[r2SCAN + SOC] Sn₃GeTe₄ (R3m), p-type conduction (remark: The undoped crystal's own electrons and holes change the coefficient by 10 μV/K or more up to 10¹⁸ per cm³ at 300 K, up to 10¹⁹ at 600 K and up to 10¹⁹ at 900 K, and the second set's often at heavier doping and lower temperature too. Those values hang on the gap, and on giving electrons and holes the same relaxation time. r2SCAN usually makes a gap too narrow. HSE06 gives these bands a gap of 0.17 eV): S (600 K, doping 1e+18 cm⁻³) = 132 μV K⁻¹, S (600 K, doping 1e+19 cm⁻³) = 222 μV K⁻¹, S (600 K, doping 1e+20 cm⁻³) = 171 μV K⁻¹, S (600 K, doping 1e+21 cm⁻³) = 63 μV K⁻¹
[r2SCAN + SOC] NaNiIO6 (P312), electrons: S (600 K, doping 1e+18 cm⁻³) = -802 μV K⁻¹, S (600 K, doping 1e+19 cm⁻³) = -603 μV K⁻¹, S (600 K, doping 1e+20 cm⁻³) = -405 μV K⁻¹, S (600 K, doping 1e+21 cm⁻³) = -210 μV K⁻¹
[r2SCAN + SOC] CsAg₃S₂ (C2/m), p-type conduction (remark: The undoped crystal's own electrons and holes change the coefficient by 10 μV/K or more up to 10¹⁸ per cm³ at 600 K and up to 10¹⁹ at 900 K, and the second set's often at heavier doping and lower temperature too. Those values, of which some even have their sign reversed, hang on the gap, and on giving electrons and holes the same relaxation time. r2SCAN usually makes a gap too narrow. HSE06 gives these bands a gap of 1.31 eV): S (600 K, doping 1e+18 cm⁻³) = 660 μV K⁻¹, S (600 K, doping 1e+19 cm⁻³) = 474 μV K⁻¹, S (600 K, doping 1e+20 cm⁻³) = 278 μV K⁻¹, S (600 K, doping 1e+21 cm⁻³) = 99 μV K⁻¹
[HSE06 + SOC] CdZn₂S₃ (Cc), p-type conduction: S (600 K, doping 1e+18 cm⁻³) = 679 μV K⁻¹, S (600 K, doping 1e+19 cm⁻³) = 481 μV K⁻¹, S (600 K, doping 1e+20 cm⁻³) = 288 μV K⁻¹, S (600 K, doping 1e+21 cm⁻³) = 119 μV K⁻¹